Calculated properties

1. thermal Ni(dmap)2/(CH3)3CNH2 ALD process for Ni on Ni(111), doses: 10 Pa for 2 s then 100 Pa for 10 s, with 5 s purges, dmap: 1-dimethylamino-2-propoxide: a mean-field microkinetic model on rev-vdW-DF2 (worse than guessing on published processes) (remark: this model missed its lab check; may miss an oxide, with no Hubbard U; the model has no sink for the precursor's carbon, so any that stays limits growth; no growth of Ni, with solid C favoured; that may be false, as this functional puts deposition too far uphill; the precursor alone deposits more if its residues can form a compound) net growth per cycle of nickel at a deposition temperature of 200 °C 0.00 atoms/nm², net growth per cycle of nickel at a deposition temperature of 300 °C 0.00 atoms/nm², net growth per cycle of nickel at a deposition temperature of 400 °C 0.00 atoms/nm²
2. thermal NiCl2·TMEDA/SiH4 ALD process for NiSi on the Ni,Si-terminated (010) face of NiSi, with lattice axes chosen so that b < a < c, doses: 10 Pa for 2 s then 100 Pa for 10 s, with 5 s purges, tmeda: tetramethylethylenediamine: a mean-field microkinetic model on optB88-vdW//rev-vdW-DF2 (worse than guessing on published processes) (remark: this model missed its lab check; growth from the precursor alone may be false; the model has no sink for the precursor's carbon, so any that stays limits growth; some by-products' volatility is assumed; saturation is unsure, as dense layers rebuild the surface; self-limited growth, off the film's composition; the amount may depend on the film's assumed reach) net growth per cycle of nickel at a deposition temperature of 400 °C 29 atoms/nm², net growth per cycle of silicon at a deposition temperature of 400 °C 57 atoms/nm²
3. thermal ALD of Ni2Si on Ni-terminated δ-Ni2Si(100) (axes b < a < c) from Ni(EtCp)2, then Si3H8, doses: 10 Pa for 2 s then 100 Pa for 10 s, with 5 s purges: a mean-field microkinetic model on rev-vdW-DF2 (worse than guessing on published processes) (remark: this model missed its lab check; growth from the precursor alone may be false; the model has no sink for the precursor's carbon, so any that stays limits growth; saturation is unsure, as dense layers rebuild the surface; by-products leave only because the model's crowding weakens their binding; unlimited, CVD-like growth from an endless supply of gas, off the film's composition, with solid C favoured; not yet steady) net growth per cycle of nickel at a deposition temperature of 400 °C 1.6 atoms/nm², net growth per cycle of silicon at a deposition temperature of 400 °C 3.2 atoms/nm²